Q: What does DFT (r2SCAN) give for Al-for-W substitution at the (103)[010] symmetric tilt grain boundary in WSi₂ with the C11b structure (one segregated atom for every 1.00 nm² of boundary) (remark: not checked against measurements)?
A: The E_seg at the most stable segregation site, relative to a substitutional site in bulk WSi₂ (negative if bound) is -0.84 eV.